Simulation summary

With DFT (PBEsol), we obtain for 6H-carborundum (No. 186) an energy relative to the P3m1 phase of -0.23 meV per atom.